{"compound": "Ag9Cu", "space_group": "P2/m", "method": "DFT-r2SCAN", "a-axis length [Å]": 7.008, "b lattice parameter [Å]": 2.896, "c lattice constant [Å]": 8.520, "ρ_calc [g/cm^3]": 10.26, "average nearest-neighbor distance [Å]": 2.796, "β (conventional cell) [deg]": 104.5}
{"compound": "CrRh3", "space_group": "P6_3/mmc", "method": "r²SCAN-L", "D(E) averaged from about 0.4 eV below to about 0.4 eV above EF [states/eV per atom]": 1.068, "spin polarization ratio near the Fermi energy [%]": 26.85, "maximum local spin moment [Bohr magnetons]": 1.423}
{"compound": "NaSc7C6", "space_group": "P1", "system": "middle pair", "method": "DFT (LDA)", "remark": "doubtful: it includes the strain energy of another functional's geometry", "energy of the pair relative to the two isolated defects [eV]": 0.275}
{"compound": "MgPb3Sn2S6", "space_group": "P3m1", "system": "Cl_S (site 6 of 6), 1 in 18", "method": "DFT-r2SCAN", "remark": "doubtful: the cells may differ in a second way, such as a distortion that only some of them made, so their differences needn't come from the stated change", "a-axis length [Å]": 4.060, "c lattice constant [Å]": 21.14, "⟨d⟩ from the doped site to its 6 NNs [Å]": 3.013, "lattice volume change on a per-atom basis [%]": 2.746}
{"compound": "MgSc3In(010) slab", "space_group": "Cmcm", "system": "10.3 Å film", "method": "DFT-r2SCAN", "D(E) averaged from about 0.2 eV below to about 0.2 eV above EF [states/eV per atom]": 1.290}
{"compound": "TiMo3STe7", "space_group": "Pm", "system": "Br substituting for Te (site 1 of 7), 1 in 14", "method": "r²SCAN+rVV10", "substitution energy [eV]": -0.1}
{"compound": "Nb3Mo3AgAl", "space_group": "R3", "system": "neutral Ag vacancy, 32-atom cell", "method": "DFT-r2SCAN", "D(E) averaged from about 0.4 eV below to about 0.4 eV above EF [states/eV per atom]": 0.946}
{"compound": "Ba2CaMgPt4Ga4", "space_group": "C2/m", "method": "GAM", "remark": "doubtful: it includes the strain energy of another functional's geometry", "enthalpy of formation [eV/atom]": -0.5}